Computed values

We ran SOGGA on the (010) surface of Ba5ZnIn2 (Pbam) (14.1 Å film) and found that its electronic density of states near the Fermi level (within about 0.2 eV) is 0.882 states/eV per atom.